Calculated properties

Formula & Case & Theory & Remark & Bulk-referenced ionization potential on the side with the higher vacuum level [eV] & Ionisation energy I from bulk E_v at the face with lower E_vac [eV] \\
\hline
unsupported (110) nanosheet comprising 8 cationic layers of m-Hf0.5Zr0.5O2 (P21/c) & Hf and Zr in alternate planes, with 3 × (O replaced by 2 F) on each face per 38 Å² cell & r²SCAN+rVV10 & the same calculation in HSE06 missed its lab check; the k-mesh can miss a band edge & 9.89 & 9.72 \\